First-principles data

We ran GGA-PBEsol on tetragonal HfWGeSi3 (P4mm) and found that its volume is 15 Å³ per atom.
We ran GGA-PBEsol on rhombohedral ordered PbGe0.6Si0.4 (R3m) and found that its volume is 28 Å³ per atom.